C2H2F3NO (P212121) was studied in r2SCAN+rVV10, where its mean Bader basin volume (C) equals 4.4 Å³, its mean Bader basin volume (H) equals 3.9 Å³, its mean Bader basin volume (O) equals 17.0 Å³, its mean Bader basin volume (N) equals 13.6 Å³ and its mean Bader basin volume (F) equals 14.4 Å³.
CuAs$_{10}$ (copper arsenide) (P$\bar{1}$) was studied in r2SCAN+rVV10, where its mean Bader basin volume (Cu) equals 16.0 Å³ and its mean Bader basin volume (As) equals 25.1 Å³.
RbKTl2O2 (Cm) was studied in r2SCAN, where its mean Bader basin volume (Rb) equals 26.6 Å³, its mean Bader basin volume (K) equals 21.9 Å³, its mean Bader basin volume (Tl) equals 34.5 Å³ and its mean Bader basin volume (O) equals 15.4 Å³.
Within r2SCAN+rVV10, Au$_2$SnBi intermetallic (Pmmn) is found to have a mean Bader basin volume (Au) of 23.4 Å³, a mean Bader basin volume (Sn) of 21.6 Å³ and a mean Bader basin volume (Bi) of 27.2 Å³.